Calculated properties

[HSE] MoPtGe (P21/m): calculated bandgap = 0.00 eV
[rev-vdW-DF2] MnCu8 (No. 139) (remark: not the ground state): calculated bandgap = 0.00 eV
[LDA] Al2CO (P-4m2), +1% biaxial strain in the (001) plane: calculated bandgap = 1.14 eV
[SCAN+rVV10] TaV2 (No. 139): calculated bandgap = 0.00 eV [measured: TaV2 (C-15, Fd-3m): band gap = 0 eV (a metal, no gap)]